Relaxed structures from a DFT study of the etch step (*O)3Si(NH2) + HF(g) + H2O(g) → (*O)3SiF + H2O(g) + NH3(g) (HF replacing NH2, with H2O as the proton's relay) on α-cristobalite SiO2(101) with 4.9 single silanols per nm²

They can include metastable forms, forms that only their symmetry keeps from distorting, and reference structures, such as a clean host or a free molecule. Many lattices were held, and may come from another functional. Learned potentials proposed many of the starting structures, and made any amorphous part.

A slab (1 F, 20 H, 1 N, 64 O and 32 Si atoms), relaxed in r2SCAN+rVV10 with the first 40 atoms held:
118
Lattice="12.8567 0 0 -2.0524 12.6918 0 0 0 25" pbc="T T F"
H 7.08 2.814 6
H 3.353 5.987 6
H -0.375 9.16 6
H 8.755 12.333 6
H 1.73 0.184 6.474
H 10.859 3.357 6.474
H 7.132 6.53 6.474
H 3.405 9.703 6.474
O 5.86 1.102 7.332
O 2.133 4.275 7.332
O 11.262 7.448 7.332
O 7.535 10.621 7.332
Si 6.589 2.542 7.355
Si 2.862 5.715 7.355
Si -0.866 8.888 7.355
Si 8.264 12.061 7.355
Si 2.254 0.295 7.843
O 9.267 0.518 7.774
Si 11.383 3.467 7.843
O 5.539 3.691 7.774
Si 7.656 6.64 7.843
O 1.812 6.864 7.774
Si 3.929 9.813 7.843
O 10.941 10.037 7.774
O 0 2.816 7.898
O 9.129 5.989 7.898
O 5.402 9.162 7.898
O 1.675 12.335 7.898
Si 5.232 0.017 8.345
O 2.383 1.84 8.29
Si 1.505 3.19 8.345
O 11.512 5.013 8.29
Si 10.634 6.363 8.345
O 7.785 8.186 8.29
Si 6.907 9.536 8.345
O 4.058 11.358 8.29
O 7.806 2.577 8.414
O 4.078 5.75 8.414
O 0.351 8.923 8.414
O 9.481 12.096 8.414
Si 9.104 1.72 8.847
Si 5.383 4.895 8.844
O 10.41 2.671 8.866
O 6.681 5.854 8.863
Si 1.651 8.065 8.856
O 2.953 9.021 8.865
Si 10.776 11.236 8.85
O -0.774 12.189 8.869
O 5.233 0.636 9.833
O 1.556 3.787 9.849
O 10.685 7.021 9.814
O 6.908 10.193 9.824
O 8.882 1.153 10.344
O 5.226 4.302 10.335
O 10.537 10.65 10.336
O 1.467 7.484 10.353
O 9.282 5.305 11.198
O 5.465 8.541 11.244
Si 4.593 0.41 11.293
O 0.12 2.131 11.297
Si 0.919 3.538 11.311
Si 10.034 6.738 11.256
Si 6.271 9.941 11.283
O 1.743 11.697 11.333
O 3.611 1.644 11.64
O -0.093 4.756 11.633
O 8.984 7.913 11.606
O 5.269 11.144 11.692
Si 9.444 1.347 11.848
Si 5.745 4.552 11.848
Si 1.966 7.688 11.884
Si 11.067 10.809 11.856
O 10.895 0.67 11.992
O -0.322 10.162 11.994
O 7.21 3.922 12.1
O 3.437 7.059 12.102
O 9.598 2.904 12.247
O 5.865 6.124 12.187
Si 8.76 4.282 12.348
O 2.085 9.252 12.264
O -1.644 12.364 12.273
O 5.792 0.452 12.378
Si 12.421 1.049 12.372
O 11.197 6.759 12.378
Si 4.976 7.462 12.358
O 7.456 9.928 12.385
Si 1.187 10.591 12.394
O 2.062 3.547 12.466
Si 8.759 9.041 12.746
Si 3.45 2.779 12.789
O 4.69 3.81 12.812
Si -0.341 5.898 12.755
O 0.926 6.897 12.844
O 10.041 10.025 12.836
Si 5.069 12.328 12.778
O 8.412 0.601 12.851
O 8.985 4.985 13.803
O 5.164 8.09 13.845
O 12.555 1.68 13.859
O 1.349 11.125 13.907
H 9.893 4.951 14.142
O -0.714 5.193 14.178
H 6.074 8.14 14.171
O 8.403 8.323 14.165
O 3.354 2.109 14.269
H 8.722 7.42 14.289
H 0.684 11.715 14.314
H -0.302 4.342 14.366
H 4.158 10.962 14.447
N 4.766 11.777 14.396
H 0.255 1.154 14.47
H 4.19 1.745 14.649
H 2.292 1.004 14.892
H 5.595 11.584 14.949
H 5.949 0.18 15.046
O 1.682 0.262 15.144
F 5.366 0.895 15.452
H 1.768 0.163 16.098

A slab (17 H, 1 N, 63 O and 32 Si atoms), relaxed in r2SCAN+rVV10 with the first 40 atoms held:
113
Lattice="12.8567 0 0 -2.0524 12.6918 0 0 0 25" pbc="T T F"
H 7.08 2.814 6
H 3.353 5.987 6
H -0.375 9.16 6
H 8.755 12.333 6
H 1.73 0.184 6.474
H 10.859 3.357 6.474
H 7.132 6.53 6.474
H 3.405 9.703 6.474
O 5.86 1.102 7.332
O 2.133 4.275 7.332
O 11.262 7.448 7.332
O 7.535 10.621 7.332
Si 6.589 2.542 7.355
Si 2.862 5.715 7.355
Si -0.866 8.888 7.355
Si 8.264 12.061 7.355
Si 2.254 0.295 7.843
O 9.267 0.518 7.774
Si 11.383 3.467 7.843
O 5.539 3.691 7.774
Si 7.656 6.64 7.843
O 1.812 6.864 7.774
Si 3.929 9.813 7.843
O 10.941 10.037 7.774
O 0 2.816 7.898
O 9.129 5.989 7.898
O 5.402 9.162 7.898
O 1.675 12.335 7.898
Si 5.232 0.017 8.345
O 2.383 1.84 8.29
Si 1.505 3.19 8.345
O 11.512 5.013 8.29
Si 10.634 6.363 8.345
O 7.785 8.186 8.29
Si 6.907 9.536 8.345
O 4.058 11.358 8.29
O 7.806 2.577 8.414
O 4.078 5.75 8.414
O 0.351 8.923 8.414
O 9.481 12.096 8.414
Si 9.103 1.72 8.847
Si 5.381 4.893 8.85
O 10.41 2.671 8.866
O 6.681 5.85 8.865
Si 1.65 8.066 8.858
O 2.955 9.019 8.866
Si 10.776 11.239 8.851
O -0.772 12.19 8.868
O 5.271 0.635 9.834
O 1.551 3.802 9.839
O 10.678 7.014 9.818
O 6.911 10.176 9.826
O 8.88 1.149 10.338
O 5.208 4.305 10.346
O 1.45 7.507 10.362
O 10.537 10.687 10.351
O 9.248 5.312 11.2
Si 4.641 0.376 11.292
O 0.115 2.112 11.253
Si 0.906 3.527 11.288
Si 10.018 6.736 11.257
O 5.489 8.522 11.284
Si 6.272 9.94 11.289
O 1.783 11.661 11.286
O 3.61 1.584 11.618
O -0.118 4.726 11.63
O 8.985 7.921 11.611
O 5.263 11.146 11.648
Si 9.415 1.347 11.85
Si 5.715 4.53 11.868
Si 1.941 7.679 11.9
Si 11.065 10.826 11.873
O 10.876 0.677 11.999
O -0.316 10.196 11.99
O 7.186 3.911 12.113
O 3.417 7.058 12.092
O 9.584 2.91 12.235
O 5.817 6.094 12.236
Si 12.399 1.065 12.348
Si 8.737 4.281 12.347
O 2.038 9.231 12.342
O -1.665 12.379 12.339
O 5.793 0.398 12.42
O 2.063 3.518 12.423
O 11.182 6.735 12.381
Si 4.953 7.455 12.385
O 7.47 9.945 12.375
Si 1.199 10.609 12.379
O 8.381 0.621 12.848
Si 3.429 2.718 12.756
O 4.674 3.745 12.831
Si -0.362 5.867 12.754
O 0.91 6.858 12.844
Si 8.759 9.051 12.752
O 10.05 10.025 12.844
Si 5.091 12.264 12.822
O 12.533 1.801 13.803
O 8.961 4.973 13.808
O 5.086 8.067 13.88
O 1.331 11.229 13.873
H 1.244 12.182 13.993
H 9.873 4.955 14.137
O 3.265 1.958 14.195
O -0.729 5.147 14.172
H 5.975 8.295 14.182
O 8.408 8.337 14.172
H -0.372 4.26 14.306
H 8.684 7.419 14.28
N 5.022 11.54 14.337
H 0.119 1.31 14.5
H 4.352 10.818 14.555
H 3.896 2.198 14.878
H 5.397 11.984 15.158

A slab (1 F, 20 H, 1 N, 64 O and 32 Si atoms), relaxed in r2SCAN+rVV10 with the first 40 atoms held:
118
Lattice="12.8567 0 0 -2.0524 12.6918 0 0 0 25" pbc="T T F"
H 7.08 2.814 6
H 3.353 5.987 6
H -0.375 9.16 6
H 8.755 12.333 6
H 1.73 0.184 6.474
H 10.859 3.357 6.474
H 7.132 6.53 6.474
H 3.405 9.703 6.474
O 5.86 1.102 7.332
O 2.133 4.275 7.332
O 11.262 7.448 7.332
O 7.535 10.621 7.332
Si 6.589 2.542 7.355
Si 2.862 5.715 7.355
Si -0.866 8.888 7.355
Si 8.264 12.061 7.355
Si 2.254 0.295 7.843
O 9.267 0.518 7.774
Si 11.383 3.467 7.843
O 5.539 3.691 7.774
Si 7.656 6.64 7.843
O 1.812 6.864 7.774
Si 3.929 9.813 7.843
O 10.941 10.037 7.774
O 0 2.816 7.898
O 9.129 5.989 7.898
O 5.402 9.162 7.898
O 1.675 12.335 7.898
Si 5.232 0.017 8.345
O 2.383 1.84 8.29
Si 1.505 3.19 8.345
O 11.512 5.013 8.29
Si 10.634 6.363 8.345
O 7.785 8.186 8.29
Si 6.907 9.536 8.345
O 4.058 11.358 8.29
O 7.806 2.577 8.414
O 4.078 5.75 8.414
O 0.351 8.923 8.414
O 9.481 12.096 8.414
Si 9.101 1.719 8.843
Si 5.383 4.894 8.849
O 10.41 2.667 8.869
O 6.681 5.854 8.864
Si 1.651 8.065 8.856
O 2.953 9.024 8.864
Si 10.775 11.235 8.854
O -0.773 12.189 8.868
O 5.229 0.638 9.833
O 1.536 3.786 9.849
O 10.697 7.02 9.815
O 6.93 10.199 9.819
O 8.849 1.138 10.329
O 5.239 4.312 10.35
O 10.534 10.651 10.337
O 1.486 7.484 10.355
O 9.346 5.274 11.199
O 5.532 8.498 11.217
Si 4.655 0.415 11.32
Si 0.96 3.557 11.34
Si 10.072 6.719 11.265
Si 6.32 9.906 11.277
O 0.247 2.113 11.425
O 1.839 11.695 11.425
O 9.002 7.873 11.628
O 3.668 1.629 11.708
O -0.078 4.744 11.683
O 5.29 11.084 11.702
O 10.951 0.617 11.815
Si 9.503 1.307 11.798
Si 11.105 10.791 11.848
Si 5.798 4.536 11.856
Si 2 7.685 11.882
O -0.278 10.139 11.905
O 7.267 3.907 12.072
O 3.479 7.061 12.084
O 9.649 2.857 12.213
O 5.902 6.103 12.226
O 5.909 0.484 12.347
Si 8.823 4.239 12.335
Si 5.018 7.449 12.348
O 2.114 9.244 12.28
O -1.615 12.335 12.293
Si 12.419 1.001 12.392
O 2.164 3.647 12.428
O 11.232 6.752 12.389
O 7.503 9.913 12.376
Si 1.194 10.573 12.416
Si 5.152 12.31 12.737
O 8.517 0.538 12.841
Si 3.491 2.805 12.804
O 4.779 3.773 12.846
Si -0.305 5.906 12.797
O 0.978 6.888 12.847
Si 8.802 9.022 12.751
O 10.099 9.98 12.829
O 9.049 4.904 13.806
O 5.211 8.129 13.818
O 12.216 1.51 13.9
O 1.089 11.073 13.936
H 9.957 4.866 14.145
O -0.658 5.265 14.244
H 6.119 8.127 14.155
O 8.417 8.336 14.18
O 3.231 2.208 14.296
H -0.02 2.084 14.39
H 8.812 7.477 14.371
H 4.625 10.701 14.375
H 1.682 11.718 14.36
N 4.817 11.704 14.361
H 3.842 1.528 14.646
H -0.032 4.629 14.638
H 3.704 12.34 14.803
H 5.58 11.869 15.013
F 4.81 0.126 15.092
H 1.843 2.895 15.068
O 0.944 3.211 15.322
H 0.861 3.048 16.267

A slab (17 H, 1 N, 63 O and 32 Si atoms), relaxed in r2SCAN+rVV10 with the first 40 atoms held:
113
Lattice="12.8567 0 0 -2.0524 12.6918 0 0 0 25" pbc="T T F"
H 7.08 2.814 6
H 3.353 5.987 6
H -0.375 9.16 6
H 8.755 12.333 6
H 1.73 0.184 6.474
H 10.859 3.357 6.474
H 7.132 6.53 6.474
H 3.405 9.703 6.474
O 5.86 1.102 7.332
O 2.133 4.275 7.332
O 11.262 7.448 7.332
O 7.535 10.621 7.332
Si 6.589 2.542 7.355
Si 2.862 5.715 7.355
Si -0.866 8.888 7.355
Si 8.264 12.061 7.355
Si 2.254 0.295 7.843
O 9.267 0.518 7.774
Si 11.383 3.467 7.843
O 5.539 3.691 7.774
Si 7.656 6.64 7.843
O 1.812 6.864 7.774
Si 3.929 9.813 7.843
O 10.941 10.037 7.774
O 0 2.816 7.898
O 9.129 5.989 7.898
O 5.402 9.162 7.898
O 1.675 12.335 7.898
Si 5.232 0.017 8.345
O 2.383 1.84 8.29
Si 1.505 3.19 8.345
O 11.512 5.013 8.29
Si 10.634 6.363 8.345
O 7.785 8.186 8.29
Si 6.907 9.536 8.345
O 4.058 11.358 8.29
O 7.806 2.577 8.414
O 4.078 5.75 8.414
O 0.351 8.923 8.414
O 9.481 12.096 8.414
Si 9.105 1.719 8.854
O 10.408 2.675 8.866
Si 5.378 4.891 8.853
O 6.68 5.848 8.866
Si 1.652 8.065 8.854
O 2.955 9.021 8.866
Si 10.782 11.239 8.855
O -0.773 12.195 8.866
O 5.257 0.675 9.812
O 1.525 3.83 9.825
O 10.654 7.002 9.825
O 6.902 10.18 9.826
O 5.183 4.312 10.35
O 8.91 1.147 10.354
O 1.46 7.492 10.353
O 10.601 10.67 10.359
Si 4.575 0.431 11.247
O 0.036 2.184 11.233
O 9.165 5.357 11.234
O 1.748 11.698 11.219
Si 0.838 3.594 11.26
Si 9.966 6.767 11.259
O 5.457 8.516 11.254
Si 6.234 9.939 11.272
O 3.539 1.63 11.563
O -0.17 4.813 11.583
O 8.959 7.987 11.581
O 5.206 11.135 11.628
Si 9.367 1.369 11.893
Si 5.638 4.522 11.891
Si 1.917 7.713 11.894
Si 11.059 10.893 11.9
O 10.837 0.761 12.158
O 7.112 3.921 12.155
O 3.385 7.102 12.163
O -0.321 10.308 12.175
O 9.491 2.938 12.259
O 5.754 6.088 12.262
O 2.036 9.28 12.259
O -1.698 12.462 12.273
O 5.74 0.482 12.366
Si 12.383 1.149 12.381
O 1.989 3.601 12.4
Si 8.657 4.315 12.377
O 11.118 6.781 12.396
Si 4.935 7.473 12.39
O 7.409 9.97 12.385
Si 1.234 10.676 12.38
Si 3.313 2.729 12.734
Si -0.409 5.923 12.741
Si 8.728 9.103 12.735
O 8.309 0.591 12.839
O 4.58 3.733 12.829
O 0.852 6.932 12.833
O 10.002 10.097 12.834
Si 4.984 12.277 12.761
O -0.239 1.849 13.837
O 8.895 5.005 13.837
O 1.52 11.381 13.822
O 5.178 8.142 13.855
O 2.981 1.969 14.137
O 8.372 8.369 14.146
H 2.461 11.356 14.091
H 3.285 1.055 14.223
H 0.669 1.802 14.173
H 9.806 4.969 14.165
O -0.754 5.185 14.152
H 6.097 8.134 14.164
N 4.594 11.484 14.226
H -0.398 4.298 14.29
H 8.747 7.493 14.299
H 4.9 10.521 14.32
H 4.736 11.974 15.099

A slab (1 F, 20 H, 1 N, 64 O and 32 Si atoms), relaxed in r2SCAN+rVV10 with the first 40 atoms held:
118
Lattice="12.8567 0 0 -2.0524 12.6918 0 0 0 25" pbc="T T F"
H 7.08 2.814 6
H 3.353 5.987 6
H -0.375 9.16 6
H 8.755 12.333 6
H 1.73 0.184 6.474
H 10.859 3.357 6.474
H 7.132 6.53 6.474
H 3.405 9.703 6.474
O 5.86 1.102 7.332
O 2.133 4.275 7.332
O 11.262 7.448 7.332
O 7.535 10.621 7.332
Si 6.589 2.542 7.355
Si 2.862 5.715 7.355
Si -0.866 8.888 7.355
Si 8.264 12.061 7.355
Si 2.254 0.295 7.843
O 9.267 0.518 7.774
Si 11.383 3.467 7.843
O 5.539 3.691 7.774
Si 7.656 6.64 7.843
O 1.812 6.864 7.774
Si 3.929 9.813 7.843
O 10.941 10.037 7.774
O 0 2.816 7.898
O 9.129 5.989 7.898
O 5.402 9.162 7.898
O 1.675 12.335 7.898
Si 5.232 0.017 8.345
O 2.383 1.84 8.29
Si 1.505 3.19 8.345
O 11.512 5.013 8.29
Si 10.634 6.363 8.345
O 7.785 8.186 8.29
Si 6.907 9.536 8.345
O 4.058 11.358 8.29
O 7.806 2.577 8.414
O 4.078 5.75 8.414
O 0.351 8.923 8.414
O 9.481 12.096 8.414
Si 9.105 1.721 8.849
Si 5.377 4.892 8.846
O 10.41 2.674 8.865
O 6.681 5.845 8.866
Si 1.652 8.065 8.856
O 2.954 9.022 8.866
Si 10.778 11.239 8.854
O -0.772 12.191 8.867
O 5.261 0.648 9.827
O 1.552 3.815 9.831
O 10.68 6.995 9.827
O 6.901 10.176 9.831
O 8.909 1.151 10.345
O 5.161 4.295 10.329
O 1.469 7.49 10.357
O 10.555 10.685 10.355
Si 4.611 0.383 11.273
O 0.119 2.141 11.261
Si 0.9 3.561 11.279
O 9.266 5.319 11.271
Si 10.034 6.741 11.279
O 5.526 8.491 11.286
Si 6.281 9.923 11.302
O 1.766 11.663 11.257
O 3.584 1.584 11.617
O -0.116 4.767 11.613
O 9.009 7.941 11.607
O 5.26 11.112 11.701
Si 5.713 4.482 11.839
Si 9.437 1.346 11.862
Si 1.977 7.669 11.888
Si 11.078 10.843 11.88
O 10.903 0.698 12.044
O 7.179 3.827 11.987
O -0.307 10.201 12.021
O 3.452 7.051 12.089
O 5.843 6.042 12.224
O 9.573 2.903 12.279
O 2.072 9.23 12.297
O -1.637 12.399 12.321
O 5.771 0.405 12.394
Si 12.435 1.087 12.374
O 2.061 3.566 12.412
Si 8.693 4.262 12.356
O 11.2 6.758 12.402
Si 4.996 7.413 12.383
O 7.479 9.948 12.391
Si 1.223 10.597 12.359
Si 3.402 2.73 12.744
O 8.403 0.576 12.833
O 4.688 3.698 12.818
Si -0.337 5.89 12.763
O 0.947 6.863 12.843
Si 8.777 9.06 12.757
Si 5.064 12.29 12.807
O 10.057 10.048 12.851
O 8.831 4.973 13.812
O -0.174 1.713 13.858
O 5.164 8.017 13.878
O 1.443 11.204 13.852
H 12.384 2.616 14.028
H 1.142 12.102 14.031
O 3.25 2.003 14.207
O -0.581 5.119 14.178
H 6.065 8.089 14.218
O 8.431 8.327 14.169
H 8.733 7.415 14.275
N 4.803 11.801 14.424
H 8.317 4.507 14.511
H 11.381 5.197 14.531
H 2.367 2.03 14.595
H 4.01 11.186 14.576
H 5.601 11.449 14.938
H 5.016 1.765 15.102
H 6.238 0.774 15.155
H 6.749 2.767 15.439
O 5.892 1.632 15.497
F 7.34 3.58 15.47

A slab (1 F, 20 H, 1 N, 64 O and 32 Si atoms), relaxed in r2SCAN+rVV10 with the first 40 atoms held:
118
Lattice="12.8567 0 0 -2.0524 12.6918 0 0 0 25" pbc="T T F"
H 7.08 2.814 6
H 3.353 5.987 6
H -0.375 9.16 6
H 8.755 12.333 6
H 1.73 0.184 6.474
H 10.859 3.357 6.474
H 7.132 6.53 6.474
H 3.405 9.703 6.474
O 5.86 1.102 7.332
O 2.133 4.275 7.332
O 11.262 7.448 7.332
O 7.535 10.621 7.332
Si 6.589 2.542 7.355
Si 2.862 5.715 7.355
Si -0.866 8.888 7.355
Si 8.264 12.061 7.355
Si 2.254 0.295 7.843
O 9.267 0.518 7.774
Si 11.383 3.467 7.843
O 5.539 3.691 7.774
Si 7.656 6.64 7.843
O 1.812 6.864 7.774
Si 3.929 9.813 7.843
O 10.941 10.037 7.774
O 0 2.816 7.898
O 9.129 5.989 7.898
O 5.402 9.162 7.898
O 1.675 12.335 7.898
Si 5.232 0.017 8.345
O 2.383 1.84 8.29
Si 1.505 3.19 8.345
O 11.512 5.013 8.29
Si 10.634 6.363 8.345
O 7.785 8.186 8.29
Si 6.907 9.536 8.345
O 4.058 11.358 8.29
O 7.806 2.577 8.414
O 4.078 5.75 8.414
O 0.351 8.923 8.414
O 9.481 12.096 8.414
Si 9.11 1.721 8.848
Si 10.775 11.236 8.849
O 10.409 2.679 8.867
Si 5.379 4.892 8.857
O 6.681 5.85 8.865
Si 1.651 8.064 8.857
O 2.954 9.023 8.866
O -0.772 12.186 8.868
O 5.214 0.633 9.831
O 1.556 3.851 9.815
O 10.67 7.008 9.821
O 6.904 10.195 9.825
O 8.955 1.135 10.35
O 10.511 10.653 10.328
O 5.214 4.318 10.362
O 1.471 7.483 10.353
O 0.236 2.11 11.23
O 9.236 5.319 11.223
O 5.515 8.497 11.244
Si 4.622 0.426 11.315
Si 0.933 3.571 11.272
Si 10.018 6.738 11.265
Si 6.293 9.912 11.287
O 1.841 11.689 11.45
O -0.144 4.726 11.619
O 8.991 7.93 11.62
O 3.621 1.634 11.667
O 5.259 11.088 11.725
Si 11.105 10.801 11.827
Si 9.528 1.351 11.852
Si 5.71 4.521 11.893
Si 1.958 7.675 11.89
O -0.292 10.127 11.871
O 11 0.753 12.068
O 7.184 3.898 12.137
O 3.441 7.064 12.103
O 9.584 2.91 12.246
O -1.57 12.355 12.231
O 5.9 0.531 12.315
O 5.833 6.087 12.275
O 2.073 9.228 12.301
Si 12.557 1.067 12.357
O 2.097 3.65 12.39
Si 8.735 4.279 12.364
O 11.183 6.742 12.385
Si 4.977 7.454 12.374
O 7.482 9.947 12.382
Si 1.167 10.569 12.429
Si -0.359 5.871 12.749
Si 5.13 12.359 12.708
O 8.533 0.513 12.825
Si 3.388 2.766 12.813
O 0.924 6.85 12.826
Si 8.791 9.07 12.754
O 10.083 10.037 12.829
O 4.687 3.741 12.871
O -0.082 1.728 13.826
O 8.953 4.943 13.836
O 5.176 8.156 13.834
O 1.031 11.061 13.94
H 0.82 1.686 14.181
O 3.026 2.101 14.236
H 9.86 4.908 14.176
O -0.733 5.174 14.174
H 6.076 8.11 14.191
O 8.415 8.384 14.183
N 4.757 11.696 14.348
H -0.293 4.346 14.395
H 8.839 7.546 14.4
H 4.736 10.674 14.381
H 1.595 11.759 14.363
H 3.603 1.368 14.573
H 6.863 2.57 14.647
H 3.787 12.107 14.649
F 4.609 0.149 14.944
O 6.838 1.684 15.022
H 5.42 12.047 15.04
H 5.895 1.466 15.11
